Simulation summary

compound	symmetry	theory	result
Rb2KScH6	Fm-3m	PBE	cell parameter a 9.167 Å; ρ 2.251 g/cm³; mean NN distance 2.306 Å; shortest nearest-neighbor distance 1.994 Å
SnPtS2Se2	P2/m	LDA	computed band-gap energy 0.18 eV